Simulation summary

[RPA@r2SCAN] Al4PN3 (space group Pm-3m) (remark: doubtful: the cell and its end members may not have kept one structure): ΔE_mix vs. Fm-3m AlN and Fm-3m AlP = 567.0 meV per atom